First-principles data

Crystal; Space group; Case; Theory; Remark; Isotropic ⁹¹Zr HFCC [MHz]
HfZrO4; Pc; La on Hf's site next to Ti on Hf's site, polar orthorhombic phase, Hf and Zr in alternate (001) planes, charge 0, spin 1/2, about C1 symmetry, nucleus: Zr with 7 O at 2.03 to 2.29 Å, 2.26 Å from the atom with the most spin; DFT-HSE06; "hardly checked against measurements for such a metal; a lower, rearranged state exists; the isotropic part is numerically unsure by about 3 MHz; the isotropic part lacks core polarization"; 6.26
monoclinic ZrO2; P21/c; Sr on Zr's site, charge -1, spin 1/2, about C1 symmetry, nucleus: Zr with 7 O at 2.03 to 2.32 Å, 3.92 Å from the atom with the most spin; r²SCAN on HSE06 geometries; "this charge is never the stable one; the isotropic part is numerically unsure by about 3 MHz; the isotropic part lacks core polarization; in a test radical the isotropic part was over 25% off the all-electron value"; -6.66